Compound	Space group	Method	Energy of mixing from WGe2 and WAl2 in the I4/mmm structure [meV/atom]
W2AlGe3	Amm2	RPA@r2SCAN	-72.27